{"formula": "BaSrZrRuO6", "sg": "F-43m", "xc": "PBEsol", "net spin moment [μ_B/atom]": 0.2}
{"formula": "CoRuTa2", "sg": "P4/mmm, tetragonal", "xc": "r2SCAN", "remark": "not the ground state", "net spin moment [μ_B/atom]": 0.5}